Relaxed structures from a DFT study of the aqueous equilibrium [As(C2O4)(OH)(H2O)] ⇌ [As(C2O4)(OH)2]⁻ + H⁺; ligand, in any protonation state: oxalate

They can include metastable forms and fragments. Learned potentials proposed many of the starting structures.

A dissolved species (1 As, 2 C, 2 H and 6 O atoms, charge -1, singlet), relaxed in B3LYP-D4 in a continuum of water:
11
pbc="F F F"
As 0.243 -1.037 -0.86
O -1.743 0.386 -0.662
C -1.439 1.461 -0.075
O -2.173 2.436 0.159
C 0.049 1.553 0.404
O 0.813 0.518 0.148
O 0.469 2.542 0.986
O 1.838 -1.843 -0.434
O -0.581 -1.876 0.503
H 2.458 -1.74 -1.175
H 0.066 -2.399 1.007

A dissolved species (1 As, 2 C and 5 O atoms, charge -1, singlet), relaxed in B3LYP-D4 in a continuum of water:
8
pbc="F F F"
As -1.863 0.631 0.041
O -0.542 -0.149 -1.264
C 0.567 -0.589 -0.751
O 1.479 -1.105 -1.379
C 0.661 -0.408 0.795
O -0.382 0.16 1.32
O 1.647 -0.782 1.412
O -1.567 2.243 -0.173

A dissolved species (1 As, 2 C, 2 H and 6 O atoms, charge -1, singlet), relaxed in B3LYP-D4 in a continuum of water:
11
pbc="F F F"
As -0.626 0.287 1.66
O 0.547 -2.339 -2.189
C 0.496 -1.086 -2.171
O 1.016 -0.274 -2.972
C -0.335 -0.468 -1.029
O 0.335 -0.329 0.093
O -1.509 -0.145 -1.175
O -0.513 2.033 1.259
O 0.898 0.4 2.592
H -1.315 2.314 0.784
H 1.006 -0.392 3.148

A dissolved species with 12 outer waters (1 As, 2 C, 26 H and 18 O atoms, charge -1, singlet), relaxed in B3LYP-D4 in a continuum of water:
47
pbc="F F F"
As 0.771 -0.883 -1.751
O -1.038 0.92 -2.421
C -1.093 1.738 -1.473
O -1.97 2.607 -1.265
C 0.073 1.647 -0.442
O 0.806 0.573 -0.463
O 0.286 2.56 0.35
O 2.005 -1.736 -0.72
O -0.637 -1.744 -1.106
H 2.925 -1.461 -1.009
H -0.528 -2.18 -0.199
O 2.761 1.88 1.633
H 1.905 2.186 1.266
H 2.615 0.915 1.798
O 4.433 -0.869 -1.425
H 5.142 -1.312 -0.935
H 4.437 0.07 -1.102
O -3.12 0.367 -4.111
H -2.329 0.564 -3.551
H -3.111 -0.595 -4.227
O -0.557 -2.949 1.231
H -0.446 -2.251 1.918
H 0.299 -3.434 1.198
O 2.294 -0.818 1.982
H 1.389 -0.807 2.365
H 2.164 -1.134 1.063
O -2.652 3.222 1.33
H -2.379 3.083 0.392
H -3.598 3.428 1.287
O -0.293 -0.824 2.985
H -0.448 -0.985 3.928
H -1.043 -0.239 2.679
O -3.132 -0.762 -0.22
H -3.577 -0.092 -0.79
H -2.294 -0.992 -0.673
O -2.404 0.539 2.081
H -2.455 1.5 1.871
H -2.673 0.081 1.245
O 4.285 1.721 -0.622
H 5.138 2.141 -0.438
H 3.763 1.809 0.22
O -4.378 1.238 -1.75
H -4.159 0.888 -2.642
H -3.642 1.865 -1.582
O 1.888 -4.115 0.644
H 2.559 -4.064 1.341
H 2.016 -3.296 0.109

A dissolved species with 12 outer waters (1 As, 2 C, 26 H and 18 O atoms, charge -1, singlet), relaxed in B3LYP-D4 in a continuum of water:
47
pbc="F F F"
As -1.739 0.416 1.018
O 2.219 -1.656 -1.101
C 1.578 -0.644 -1.458
O 1.983 0.271 -2.225
C 0.127 -0.505 -0.953
O 0.022 0.128 0.179
O -0.804 -0.962 -1.613
O -1.791 2.136 0.581
O -0.977 0.778 2.589
H -2.519 2.294 -0.088
H -0.911 -0.043 3.154
O 1.774 1.293 2.713
H 0.799 1.215 2.632
H 2.039 1.851 1.945
O 1.518 -3.042 1.085
H 1.765 -2.575 0.243
H 1.962 -3.903 1.052
O -0.557 -1.457 3.997
H -0.723 -1.543 4.948
H 0.432 -1.482 3.871
O 2.038 -1.41 3.286
H 2.067 -0.476 2.971
H 1.939 -1.964 2.478
O -3.782 2.448 -1.186
H -3.44 1.82 -1.879
H -3.801 3.317 -1.616
O -1.172 -2.989 1.725
H -1.103 -2.505 2.575
H -0.237 -3.053 1.424
O -0.757 2.379 -3.954
H -0.243 2.654 -3.166
H -0.16 1.727 -4.39
O 2.471 2.993 0.631
H 1.933 2.956 -0.195
H 2.366 3.9 0.955
O 0.983 0.403 -4.833
H 1.706 0.68 -5.416
H 1.394 0.31 -3.946
O -2.685 0.727 -2.946
H -2.001 1.324 -3.346
H -2.159 0.094 -2.419
O 1.118 2.818 -1.815
H 1.42 1.89 -1.993
H 1.711 3.374 -2.344
O -2.256 -5.477 2.093
H -1.839 -4.585 1.984
H -1.707 -5.924 2.755
